Ta2NbSi6 (C222, orthorhombic) was studied in r2SCAN, where its formation energy equals -0.49 eV/atom.
Within r²SCAN+rVV10, KPaS2 (R-3m, rhombohedral) is found to have a formation energy of -1.73 eV/atom.
Within r2SCAN, Lu7Ni2Te2 (Imm2, orthorhombic) is found to have a formation energy of -0.70 eV/atom.
Within r²SCAN+rVV10, C7H5BiMoO2 (C2/c, monoclinic) is found to have a formation energy of -0.19 eV/atom.